Relaxed structures from a DFT study of a regular Si-Ge bond near the interface of SiO2 on Ge(001)

They can include metastable forms and reference structures, such as a clean host or a free molecule. Learned potentials proposed many of the starting structures, and made any amorphous part.

A reaction's end (Ge96H6O72Si30), relaxed in r2SCAN:
204
Lattice="11.3532 0 0 0 11.3532 0 -0.0758 -0.4005 28.642" pbc="T T T"
O 7.57 8.431 0.329
O 11.317 5.698 0.378
O 5.58 11.222 0.397
Ge 9.848 10.024 0.592
Ge 10.263 4.37 0.895
Ge 6.816 6.938 0.899
Ge 6.693 1.08 1.056
Ge 1.978 1.835 1.123
Ge 3.644 3.666 1.069
Ge 1.142 6.782 1.137
Ge 4.503 10.008 1.094
Ge 8.426 5.515 2.127
Ge 11.19 8.564 2.168
Ge 8.448 11.205 2.232
Ge 0.024 2.725 2.317
Ge 5.472 2.71 2.373
Ge 2.692 5.447 2.438
Ge 2.843 11.281 2.382
Ge 5.532 8.292 2.459
Ge 9.847 1.302 3.65
Ge 7.011 4.147 3.642
Ge 9.815 7.026 3.592
Ge 1.312 9.847 3.672
Ge 7.072 9.76 3.724
Ge 4.086 6.915 3.816
Ge 4.213 1.267 3.888
Ge 1.294 4.107 3.891
Ge 8.426 2.725 5.079
Ge 5.61 5.532 5.141
Ge 11.202 5.615 5.125
Ge 2.677 8.399 5.145
Ge 8.463 8.362 5.142
Ge 11.262 11.253 5.11
Ge 2.759 2.689 5.246
Ge 5.658 11.176 5.188
Ge 9.814 4.16 6.53
Ge 9.874 9.802 6.548
Ge 1.312 1.276 6.591
Ge 7.053 1.295 6.56
Ge 4.204 4.126 6.594
Ge 1.289 6.984 6.584
Ge 7.019 6.962 6.553
Ge 4.158 9.783 6.551
Ge 11.256 2.745 7.946
Ge 5.618 2.697 7.993
Ge 8.418 5.55 7.985
Ge 2.756 5.558 7.967
Ge 5.588 8.371 7.952
Ge 11.26 8.404 8.016
Ge 2.747 11.209 7.977
Ge 8.459 11.222 7.965
Ge 4.177 1.27 9.391
Ge 9.868 1.313 9.36
Ge 1.341 4.129 9.389
Ge 7.027 4.127 9.412
Ge 4.185 6.967 9.385
Ge 9.835 6.965 9.419
Ge 1.34 9.817 9.423
Ge 7.003 9.8 9.363
Ge 11.272 -0.072 10.801
Ge 2.761 2.691 10.806
Ge 8.455 2.691 10.795
Ge 5.596 5.547 10.807
Ge 11.285 5.546 10.815
Ge 2.787 8.397 10.795
Ge 8.403 8.404 10.811
Ge 5.594 11.2 10.802
Ge 7.037 1.258 12.195
Ge 4.2 4.101 12.21
Ge 9.884 4.08 12.218
Ge 1.375 6.992 12.191
Ge 6.988 6.982 12.242
Ge 9.812 9.885 12.184
Ge 1.346 1.294 12.268
Ge 4.182 9.799 12.254
Ge 11.293 8.502 13.499
Ge 5.648 2.662 13.604
Ge 2.793 5.537 13.589
Ge 8.44 5.514 13.562
Ge 2.745 -0.159 13.684
Ge 8.396 -0.118 13.703
Ge 11.285 2.691 13.715
Ge 5.564 8.383 13.709
Ge 9.923 6.991 14.801
Ge 4.19 1.283 15.036
Ge 7.075 4.078 15.01
Ge 1.334 4.218 15.064
Ge 4.125 6.957 15.109
Ge 1.334 9.764 15.117
Ge 9.838 1.272 15.158
Ge 6.974 9.787 15.153
Ge 0.372 6.182 16.202
Ge 3.046 3.013 16.292
Ge 5.477 5.317 16.342
Ge 8.701 8.452 16.267
Ge 8.8 3.071 16.425
Ge 2.222 7.857 16.358
Ge 5.548 -0.09 16.527
Ge 10.999 10.914 16.508
H 9.881 4.141 16.572
O 4.216 4.204 16.902
O 9.956 9.534 16.853
O 6.668 0.987 17.381
O 2.453 2.331 17.829
O 6.421 5.707 17.808
O 10.863 6.041 17.763
O 8.3 7.608 17.762
H 2.514 8.186 17.819
O 4.594 10.475 17.827
O 8.404 2.724 18.129
O 5.763 8.164 18.09
O 11.259 0.005 18.217
Si 6.942 7.101 18.452
Si 7.075 1.946 18.62
O 1.303 4.523 18.731
Si 5.172 9.417 18.915
O 5.905 2.987 18.978
Si 2.239 3.273 19.119
Si 0.171 5.585 19.162
O 8.926 10.554 19.356
Si 10.53 10.742 19.53
O 3.591 3.919 19.692
O 6.359 10.047 19.791
O 0.835 6.882 19.878
O 4.037 8.855 19.902
O 11.073 9.265 19.901
O 7.319 1.124 19.985
Si 5.108 3.732 20.144
O 10.438 4.891 20.119
O 7.244 7.051 20.064
Si 7.625 10.916 20.237
O 1.606 2.407 20.331
O 5.633 5.202 20.482
O 10.818 0.393 20.765
Si 0.517 8.194 20.766
Si 6.897 5.9 21.164
O 9.549 2.657 21.271
Si 9.609 4.272 21.348
O 8.116 4.855 21.292
Si 3.419 8.4 21.314
O 1.879 8.887 21.308
O 3.387 6.777 21.464
O 5.168 2.951 21.565
O 1.698 4.546 21.82
O 7.874 10.656 21.807
Si 10.452 1.464 21.907
Si 1.64 2.899 21.877
O 11.091 7.677 22.103
Si 2.699 5.682 22.449
O 4.244 9.108 22.511
O 0.388 2.174 22.571
O 2.916 2.425 22.73
O 10.359 4.66 22.743
O 6.492 6.395 22.665
Si 4.287 3.265 22.889
O 9.705 0.672 23.11
O 3.906 4.83 23.122
Si 8.21 0.078 23.185
O 7.22 1.33 23.418
O 4.915 0.164 23.517
O 1.793 6.549 23.483
Si 0.417 7.403 23.551
Si 4.403 10.021 23.838
O 5.117 2.736 24.148
Si 5.827 1.293 24.229
Si 9.939 5.175 24.209
O 8.355 5.367 24.151
Si 7.083 6.336 24.184
O 0.689 8.841 24.231
O 8.021 10.382 24.401
O 10.698 6.6 24.477
O 7.594 7.821 24.536
O 2.959 10.187 24.522
O 5.523 9.379 24.818
Si 7.109 9.245 25.122
Si 1.72 9.514 25.28
O 10.245 4.154 25.426
O 6.164 5.747 25.401
H 10.134 8.139 25.62
H 10.124 9.696 25.716
O 6.096 1.02 25.806
O 8.311 2.435 26.074
O 0.912 10.624 26.15
O 2.301 8.344 26.231
O 10.042 8.885 26.234
Si 9.225 3.672 26.601
O 7.414 9.275 26.704
Si 6.881 2.063 26.772
Si 6.563 4.997 26.811
O 6.026 3.46 26.862
O 8.19 4.891 26.958
H 8.879 7.126 27.173
Si 8.436 8.434 27.673
Si 2.468 8.336 27.837
Si 0.83 10.848 27.766
O 9.974 3.214 27.947
O 1.643 0.853 28.089
O 5.986 5.816 28.083
O 7.195 1.454 28.217
H 3.899 3.636 28.274
O 3.969 8.73 28.26
O 2.021 6.896 28.376
O 1.498 9.511 28.442
O 10.72 10.947 28.437

A reaction's end (Ge96H6O72Si30), relaxed in r2SCAN:
204
Lattice="11.3532 0 0 0 11.3532 0 -0.0758 -0.4005 28.642" pbc="T T T"
O 10.871 0.114 0.004
O 0.012 5.667 0.332
O 5.695 11.216 0.41
Ge 7.05 6.885 0.759
Ge 9.85 10.258 0.846
Ge 10.305 4.343 0.858
Ge 6.709 1.143 1.093
Ge 2.032 1.85 1.116
Ge 3.652 3.717 1.068
Ge 1.132 6.793 1.117
Ge 4.556 10.041 1.073
Ge 8.465 5.445 2.15
Ge 11.167 8.57 2.155
Ge 0.09 2.752 2.319
Ge 5.744 8.346 2.303
Ge 8.456 0.053 2.433
Ge 5.46 2.753 2.39
Ge 2.718 5.507 2.438
Ge 2.888 11.296 2.381
Ge 9.817 7.025 3.593
Ge 1.331 9.86 3.644
Ge 7.037 4.133 3.677
Ge 4.231 6.979 3.697
Ge 9.933 1.427 3.767
Ge 7.113 9.814 3.761
Ge 4.229 1.288 3.905
Ge 1.341 4.152 3.896
Ge 5.649 5.571 5.124
Ge 11.238 5.649 5.13
Ge 2.767 8.424 5.074
Ge 11.32 11.273 5.133
Ge 8.467 2.79 5.162
Ge 8.493 8.383 5.156
Ge 5.675 11.206 5.212
Ge 2.785 2.721 5.259
Ge 1.363 7.02 6.546
Ge 1.35 1.307 6.615
Ge 7.09 1.313 6.583
Ge 4.242 4.163 6.588
Ge 9.852 4.229 6.578
Ge 7.043 6.99 6.563
Ge 4.176 9.811 6.557
Ge 9.915 9.824 6.554
Ge 5.649 2.727 7.997
Ge 11.282 2.774 7.964
Ge 2.788 5.584 7.966
Ge 8.445 5.602 8.018
Ge 5.605 8.395 7.959
Ge 11.32 8.427 8.001
Ge 2.778 11.237 7.997
Ge 8.493 11.236 7.981
Ge 4.21 1.3 9.403
Ge 9.893 1.337 9.375
Ge 1.372 4.158 9.397
Ge 7.054 4.153 9.422
Ge 4.206 6.99 9.396
Ge 9.882 7.008 9.428
Ge 1.366 9.845 9.435
Ge 7.029 9.816 9.37
Ge 5.623 -0.135 10.809
Ge 11.294 -0.05 10.816
Ge 2.781 2.713 10.817
Ge 8.477 2.713 10.809
Ge 5.615 5.562 10.815
Ge 11.312 5.57 10.826
Ge 2.806 8.419 10.808
Ge 8.436 8.434 10.824
Ge 7.062 1.271 12.204
Ge 4.217 4.118 12.223
Ge 9.908 4.103 12.23
Ge 1.391 7.018 12.209
Ge 7.014 6.995 12.239
Ge 9.832 9.915 12.206
Ge 1.364 1.317 12.285
Ge 4.203 9.822 12.262
Ge 11.303 8.522 13.523
Ge 5.655 2.658 13.605
Ge 8.456 5.53 13.572
Ge 2.809 5.559 13.601
Ge 2.762 -0.139 13.698
Ge 8.42 -0.089 13.729
Ge 11.298 2.712 13.737
Ge 5.582 8.389 13.702
Ge 9.926 7.01 14.825
Ge 7.076 4.077 14.992
Ge 4.204 1.294 15.064
Ge 1.352 4.241 15.077
Ge 4.142 6.975 15.12
Ge 1.349 9.788 15.134
Ge 6.987 9.791 15.139
Ge 9.851 1.306 15.201
Ge 0.383 6.204 16.215
Ge 3.059 3.035 16.314
Ge 5.492 5.317 16.328
Ge 8.708 8.484 16.29
Ge 2.238 7.876 16.372
Ge 5.549 -0.131 16.529
Ge 8.775 3.1 16.457
Ge 11.028 10.945 16.541
H 9.841 4.178 16.637
O 9.977 9.563 16.841
O 4.217 4.237 16.939
O 6.715 0.914 17.358
O 6.552 5.695 17.714
O 2.413 2.322 17.819
O 10.855 6.082 17.768
O 8.28 7.726 17.818
H 2.526 8.197 17.836
O 4.608 10.422 17.832
O 8.318 2.755 18.146
O 5.687 8.057 18.146
O 11.302 -0.003 18.257
Si 6.955 7.082 18.457
Si 7.028 1.898 18.606
O 1.275 4.525 18.696
O 5.766 2.841 18.93
Si 5.171 9.368 18.936
Si 2.157 3.245 19.116
Si 0.14 5.573 19.161
O 8.96 10.581 19.358
Si 10.563 10.713 19.559
O 3.507 3.831 19.75
O 6.419 9.976 19.738
O 0.808 6.832 19.93
O 11.071 9.212 19.879
O 7.282 1.091 19.976
O 4.045 8.889 19.977
Si 5.049 3.66 20.103
O 10.394 4.842 20.074
O 7.269 6.967 20.062
Si 7.638 10.892 20.222
O 1.455 2.42 20.315
O 5.611 5.143 20.276
O 10.871 0.294 20.843
Si 0.493 8.163 20.793
Si 6.855 5.76 21.074
O 9.576 2.561 21.205
O 8.054 4.692 21.199
Si 9.57 4.176 21.285
O 1.858 8.853 21.33
Si 3.4 8.371 21.357
O 3.375 6.741 21.456
O 5.198 2.991 21.573
O 1.637 4.537 21.847
O 7.863 10.638 21.792
Si 10.453 1.402 21.935
Si 1.584 2.889 21.869
O 11.049 7.683 22.13
Si 2.658 5.67 22.455
O 0.371 2.14 22.613
O 2.909 2.393 22.628
O 6.371 6.132 22.579
O 4.189 9.04 22.602
O 10.284 4.583 22.69
Si 4.26 3.248 22.871
O 9.649 0.662 23.131
O 3.843 4.798 23.14
Si 8.156 0.056 23.183
O 7.148 1.3 23.405
O 4.84 0.121 23.543
O 1.782 6.585 23.471
Si 0.367 7.382 23.578
Si 4.306 9.995 23.907
O 5.047 2.691 24.146
O 8.323 5.368 24.1
Si 6.992 6.253 24.077
Si 5.765 1.25 24.235
Si 9.895 5.106 24.162
O 7.329 7.818 24.202
O 0.571 8.793 24.33
O 7.897 10.354 24.375
O 10.709 6.48 24.463
O 2.837 10.189 24.537
O 5.407 9.397 24.943
Si 7.012 9.166 25.026
Si 1.61 9.518 25.327
O 10.18 4.067 25.372
O 6.154 5.691 25.37
O 6.047 0.98 25.815
O 8.288 2.343 26.066
H 8.575 6.769 26.129
O 0.816 10.607 26.229
O 2.24 8.362 26.271
H 10.684 7.87 26.361
O 7.525 8.964 26.549
Si 9.211 3.575 26.581
Si 6.849 2.018 26.767
O 5.979 3.41 26.829
Si 6.545 4.934 26.776
O 8.158 4.758 26.983
O 10.194 8.353 27.039
Si 8.624 7.865 27.069
Si 0.823 10.868 27.834
O 10.011 3.166 27.919
Si 2.473 8.38 27.865
O 1.693 0.861 28.087
O 6.012 5.792 28.053
O 7.198 1.477 28.234
O 3.983 8.805 28.229
H 3.944 3.666 28.277
O 2.084 6.928 28.423
H 8.729 9.623 28.427
O 1.507 9.536 28.511
O 8.254 7.4 28.583

A reaction's end (Ge96H6O72Si30), relaxed in HSE06:
204
Lattice="11.3532 0 0 0 11.3532 0 -0.0758 -0.4005 28.642" pbc="T T T"
O 7.592 8.426 0.32
O 11.3 5.711 0.396
O 5.565 11.229 0.412
Ge 9.854 10.027 0.592
Ge 10.258 4.378 0.901
Ge 6.827 6.948 0.89
Ge 6.684 1.081 1.053
Ge 1.973 1.838 1.125
Ge 3.642 3.665 1.072
Ge 1.137 6.787 1.131
Ge 4.499 10.011 1.102
Ge 8.421 5.519 2.132
Ge 11.189 8.567 2.17
Ge 8.444 11.207 2.227
Ge 0.021 2.73 2.319
Ge 5.467 2.708 2.378
Ge 2.689 5.452 2.433
Ge 2.836 11.281 2.385
Ge 5.541 8.296 2.457
Ge 9.841 1.305 3.646
Ge 7.005 4.148 3.643
Ge 9.811 7.028 3.592
Ge 1.307 9.848 3.674
Ge 7.073 9.764 3.726
Ge 4.086 6.918 3.809
Ge 4.206 1.267 3.891
Ge 1.293 4.112 3.89
Ge 8.422 2.726 5.077
Ge 5.604 5.533 5.138
Ge 11.197 5.618 5.123
Ge 2.675 8.399 5.141
Ge 8.46 8.363 5.144
Ge 11.255 11.255 5.108
Ge 2.753 2.692 5.245
Ge 5.655 11.176 5.187
Ge 9.809 4.16 6.527
Ge 7.013 6.961 6.55
Ge 4.154 9.782 6.548
Ge 9.87 9.804 6.547
Ge 1.306 1.276 6.589
Ge 7.048 1.296 6.558
Ge 4.2 4.127 6.592
Ge 1.285 6.984 6.58
Ge 11.248 2.744 7.943
Ge 5.581 8.368 7.949
Ge 5.612 2.696 7.991
Ge 8.412 5.548 7.981
Ge 2.75 5.557 7.964
Ge 11.255 8.403 8.012
Ge 2.741 11.206 7.973
Ge 8.452 11.221 7.964
Ge 4.17 1.267 9.386
Ge 9.861 1.311 9.359
Ge 1.334 4.127 9.384
Ge 7.02 4.125 9.41
Ge 4.178 6.964 9.382
Ge 9.829 6.963 9.414
Ge 1.332 9.816 9.42
Ge 6.994 9.799 9.359
Ge 11.264 -0.076 10.799
Ge 2.752 2.686 10.8
Ge 8.446 2.688 10.794
Ge 5.587 5.543 10.804
Ge 11.277 5.542 10.809
Ge 2.778 8.393 10.79
Ge 8.395 8.401 10.804
Ge 5.584 11.197 10.799
Ge 7.028 1.253 12.193
Ge 4.191 4.093 12.205
Ge 9.877 4.077 12.213
Ge 1.366 6.985 12.186
Ge 6.98 6.981 12.235
Ge 4.169 9.796 12.249
Ge 9.802 9.879 12.179
Ge 1.338 1.291 12.264
Ge 11.284 8.493 13.492
Ge 5.634 2.654 13.602
Ge 2.781 5.528 13.581
Ge 8.431 5.512 13.554
Ge 2.731 -0.165 13.682
Ge 8.386 -0.125 13.698
Ge 11.274 2.686 13.709
Ge 5.552 8.379 13.699
Ge 9.915 6.985 14.798
Ge 4.177 1.273 15.037
Ge 7.064 4.077 14.997
Ge 1.325 4.209 15.059
Ge 4.116 6.947 15.093
Ge 1.318 9.755 15.11
Ge 6.959 9.782 15.144
Ge 9.832 1.264 15.15
Ge 0.365 6.171 16.198
Ge 3.032 3.003 16.295
Ge 5.464 5.311 16.332
Ge 2.215 7.847 16.342
Ge 8.685 8.447 16.256
Ge 8.79 3.068 16.407
Ge 5.543 -0.095 16.53
H 9.876 4.137 16.541
Ge 10.985 10.903 16.504
O 9.91 9.553 16.838
O 4.21 4.191 16.869
O 6.656 0.99 17.372
O 8.277 7.586 17.734
O 2.444 2.34 17.837
O 6.392 5.707 17.799
O 10.874 6.028 17.765
H 2.514 8.176 17.803
O 4.606 10.47 17.835
O 8.386 2.728 18.105
O 5.758 8.159 18.104
O 11.262 -0.015 18.207
Si 6.931 7.088 18.446
Si 7.073 1.941 18.61
O 1.294 4.514 18.756
Si 5.18 9.417 18.926
O 5.901 2.968 18.991
Si 2.251 3.278 19.13
Si 0.172 5.587 19.169
O 8.945 10.546 19.374
Si 10.545 10.743 19.534
O 3.605 3.948 19.662
O 6.377 10.043 19.787
O 0.831 6.888 19.876
O 4.051 8.864 19.922
O 11.091 9.275 19.919
O 7.337 1.116 19.966
Si 5.105 3.726 20.146
O 10.441 4.905 20.134
O 7.249 7.03 20.052
Si 7.637 10.913 20.236
O 1.662 2.405 20.357
O 5.653 5.179 20.498
O 10.837 0.412 20.751
Si 0.53 8.196 20.774
Si 6.912 5.893 21.166
O 9.564 2.664 21.274
O 8.131 4.856 21.306
Si 3.431 8.406 21.33
O 1.893 8.885 21.311
Si 9.621 4.277 21.36
O 3.4 6.785 21.488
O 5.121 2.939 21.56
O 1.723 4.546 21.834
O 7.871 10.661 21.807
Si 10.464 1.468 21.901
Si 1.658 2.901 21.899
O 11.113 7.681 22.113
Si 2.715 5.685 22.466
O 4.245 9.119 22.528
O 0.395 2.177 22.57
O 6.51 6.396 22.662
O 2.907 2.433 22.79
O 10.366 4.66 22.756
Si 4.284 3.267 22.906
O 9.714 0.667 23.093
O 3.919 4.834 23.138
Si 8.22 0.075 23.183
O 7.233 1.323 23.426
O 4.918 0.178 23.525
O 1.804 6.546 23.496
Si 0.434 7.405 23.561
Si 4.409 10.037 23.849
O 5.144 2.746 24.143
Si 5.839 1.299 24.232
Si 9.949 5.182 24.218
O 8.37 5.386 24.158
Si 7.09 6.341 24.182
O 0.708 8.84 24.241
O 8.036 10.378 24.396
O 10.714 6.602 24.482
O 7.583 7.829 24.531
O 2.968 10.203 24.534
O 5.533 9.402 24.825
Si 7.116 9.252 25.122
Si 1.731 9.524 25.287
O 10.247 4.162 25.436
O 6.174 5.751 25.398
H 10.159 8.129 25.638
H 10.122 9.685 25.711
O 6.102 1.034 25.809
O 8.313 2.443 26.087
O 2.317 8.359 26.236
O 10.042 8.882 26.236
O 0.915 10.628 26.153
Si 9.225 3.681 26.607
O 7.431 9.277 26.699
Si 6.882 2.075 26.778
Si 6.567 5.004 26.808
O 6.029 3.47 26.861
O 8.191 4.9 26.956
H 8.894 7.126 27.17
Si 8.455 8.436 27.664
Si 2.467 8.342 27.84
Si 0.833 10.855 27.767
O 9.966 3.229 27.956
O 1.637 0.86 28.094
O 5.997 5.816 28.085
O 7.179 1.467 28.222
H 3.901 3.631 28.275
O 3.962 8.717 28.285
O 2 6.906 28.367
O 1.506 9.522 28.442
O 10.728 10.943 28.442

A reaction's end (Ge96H6O72Si30), relaxed in HSE06:
204
Lattice="11.3532 0 0 0 11.3532 0 -0.0758 -0.4005 28.642" pbc="T T T"
O 10.903 0.11 0.018
O 0.002 5.672 0.351
O 5.686 11.209 0.424
Ge 7.043 6.892 0.771
Ge 9.871 10.252 0.834
Ge 10.307 4.344 0.864
Ge 6.707 1.132 1.089
Ge 2.036 1.848 1.119
Ge 3.658 3.711 1.073
Ge 1.137 6.792 1.106
Ge 4.556 10.033 1.08
Ge 8.468 5.448 2.15
Ge 11.175 8.564 2.155
Ge 0.091 2.748 2.32
Ge 5.736 8.338 2.319
Ge 8.457 0.035 2.419
Ge 5.463 2.741 2.395
Ge 2.72 5.505 2.433
Ge 2.887 11.289 2.382
Ge 9.818 7.024 3.592
Ge 1.331 9.856 3.646
Ge 7.037 4.132 3.673
Ge 4.223 6.972 3.705
Ge 9.929 1.418 3.757
Ge 7.113 9.807 3.762
Ge 4.227 1.282 3.906
Ge 1.341 4.15 3.893
Ge 5.646 5.563 5.123
Ge 11.235 5.646 5.127
Ge 2.761 8.419 5.077
Ge 11.315 11.269 5.129
Ge 8.465 2.784 5.155
Ge 8.494 8.378 5.156
Ge 5.674 11.199 5.21
Ge 2.783 2.717 5.256
Ge 1.357 7.014 6.546
Ge 1.345 1.302 6.61
Ge 7.086 1.31 6.578
Ge 4.238 4.157 6.587
Ge 9.849 4.223 6.572
Ge 7.04 6.984 6.56
Ge 4.173 9.805 6.555
Ge 9.911 9.821 6.553
Ge 5.644 2.721 7.994
Ge 11.276 2.768 7.959
Ge 2.783 5.578 7.962
Ge 8.44 5.594 8.013
Ge 5.601 8.387 7.955
Ge 11.313 8.421 7.999
Ge 2.773 11.23 7.992
Ge 8.487 11.231 7.977
Ge 4.204 1.293 9.398
Ge 9.886 1.331 9.372
Ge 7.048 4.147 9.419
Ge 1.366 4.151 9.391
Ge 4.2 6.983 9.392
Ge 9.874 7.001 9.424
Ge 1.359 9.839 9.431
Ge 7.021 9.812 9.365
Ge 5.614 -0.141 10.806
Ge 11.286 -0.058 10.812
Ge 2.774 2.705 10.81
Ge 8.469 2.706 10.806
Ge 5.607 5.556 10.811
Ge 11.304 5.562 10.819
Ge 2.798 8.412 10.802
Ge 8.427 8.427 10.816
Ge 7.052 1.265 12.202
Ge 4.208 4.109 12.216
Ge 9.9 4.097 12.224
Ge 1.382 7.009 12.202
Ge 7.005 6.993 12.232
Ge 9.821 9.906 12.2
Ge 1.356 1.311 12.278
Ge 4.19 9.816 12.257
Ge 11.293 8.511 13.514
Ge 5.642 2.651 13.602
Ge 2.797 5.548 13.591
Ge 8.446 5.526 13.561
Ge 2.748 -0.147 13.694
Ge 8.409 -0.099 13.722
Ge 11.288 2.704 13.728
Ge 5.57 8.384 13.694
Ge 9.918 7 14.818
Ge 7.066 4.078 14.982
Ge 4.189 1.283 15.061
Ge 1.342 4.23 15.069
Ge 4.131 6.964 15.103
Ge 1.332 9.777 15.126
Ge 6.971 9.786 15.134
Ge 9.846 1.295 15.188
Ge 0.375 6.19 16.209
Ge 3.044 3.024 16.313
Ge 5.476 5.312 16.321
Ge 8.691 8.473 16.276
Ge 8.769 3.093 16.432
Ge 2.229 7.864 16.354
Ge 5.54 -0.129 16.532
Ge 11.01 10.93 16.536
H 9.843 4.17 16.595
O 9.934 9.574 16.823
O 4.211 4.22 16.906
O 6.693 0.929 17.352
O 6.5 5.702 17.721
O 2.406 2.335 17.826
O 10.865 6.063 17.767
O 8.262 7.69 17.786
H 2.523 8.185 17.817
O 4.609 10.428 17.837
O 8.313 2.756 18.116
O 11.289 -0.023 18.247
O 5.691 8.079 18.151
Si 6.938 7.079 18.452
Si 7.031 1.903 18.596
O 1.283 4.531 18.719
O 5.781 2.847 18.949
Si 5.169 9.38 18.946
Si 2.173 3.257 19.126
Si 0.146 5.58 19.167
O 8.96 10.564 19.37
Si 10.56 10.716 19.562
O 3.528 3.852 19.73
O 6.409 9.995 19.75
O 0.801 6.851 19.923
O 11.073 9.228 19.909
O 7.307 1.094 19.956
O 4.047 8.892 19.982
Si 5.058 3.662 20.116
O 10.409 4.856 20.092
O 7.262 6.97 20.054
Si 7.639 10.897 20.222
O 1.498 2.424 20.333
O 5.63 5.134 20.312
O 10.865 0.326 20.822
Si 0.499 8.169 20.803
Si 6.87 5.776 21.087
O 9.58 2.587 21.221
O 8.079 4.726 21.218
Si 9.586 4.199 21.304
O 1.864 8.859 21.331
Si 3.404 8.383 21.365
O 3.379 6.756 21.481
O 5.171 2.978 21.578
O 7.858 10.655 21.793
Si 10.456 1.418 21.93
Si 1.598 2.895 21.884
O 1.66 4.541 21.858
O 11.069 7.68 22.144
Si 2.671 5.676 22.472
O 0.375 2.148 22.608
O 6.398 6.16 22.59
O 4.187 9.066 22.603
O 2.904 2.402 22.674
O 10.297 4.599 22.709
Si 4.258 3.252 22.888
O 9.655 0.668 23.119
Si 8.162 0.066 23.181
O 3.857 4.805 23.15
O 7.157 1.307 23.413
O 4.844 0.141 23.547
O 1.789 6.578 23.49
Si 0.384 7.385 23.593
Si 4.311 10.017 23.907
O 8.341 5.392 24.118
Si 7.007 6.27 24.092
Si 5.774 1.262 24.241
O 5.063 2.703 24.152
Si 9.909 5.119 24.179
O 7.338 7.832 24.228
O 0.595 8.798 24.333
O 7.908 10.363 24.368
O 10.724 6.49 24.483
O 2.846 10.209 24.542
O 5.416 9.418 24.933
Si 7.018 9.189 25.029
Si 1.626 9.528 25.33
O 10.186 4.075 25.384
O 6.167 5.695 25.375
O 6.055 0.994 25.817
O 8.296 2.348 26.08
H 8.485 6.776 26.178
O 0.826 10.609 26.233
H 10.627 7.808 26.349
O 2.27 8.378 26.267
Si 9.218 3.579 26.589
O 7.524 9.013 26.555
Si 6.855 2.028 26.773
O 5.99 3.42 26.834
Si 6.558 4.941 26.78
O 8.168 4.761 26.988
O 10.171 8.313 27.031
Si 8.587 7.89 27.092
Si 0.845 10.872 27.835
O 10.011 3.172 27.928
Si 2.482 8.375 27.86
O 1.709 0.864 28.09
O 6.028 5.791 28.061
O 7.185 1.479 28.238
H 3.95 3.657 28.28
O 3.989 8.773 28.254
O 2.064 6.928 28.4
H 8.77 9.646 28.387
O 1.531 9.54 28.505
O 8.21 7.463 28.613
